Calculations on a two-atom system of uncharged Tc and Tl in free space (most stable electronic state found within the spin-unrestricted approach) with scalar-relativistic LDA (remark: unlike r2SCAN's) yield a number of spin-up minus spin-down electrons with the atoms 0.5 Å apart of 0.00, a number of spin-up minus spin-down electrons with the atoms 1.1 Å apart of 0.00 and a number of spin-up minus spin-down electrons with the atoms 1.5 Å apart of 0.00.
With r2SCAN, we obtain for LiNbO3 (R3c) (LiNbO3-type structure, in hydrostatic tension) (remark: past the first instability in r2SCAN) a ΔV/V_0 at an average linear strain of 4.5% of 14.1 %, a ΔV/V_0 at an average linear strain of 5% of 15.7 %, a ΔV/V_0 at an average linear strain of 5.5% of 17.4 %, a ΔV/V_0 at an average linear strain of 6% of 19.1 %, a ΔV/V_0 at an average linear strain of 7% of 22.5 % and a ΔV/V_0 at an average linear strain of 8% of 25.9 %.